Simulation summary

compound  space group  method  remark  harmonic average of the effective mass of holes over crystal directions [m_e]
C12H8N2O4  P-1  LDA  doubtful  4.871
InNbO4  P2/c  AM05  doubtful  1.954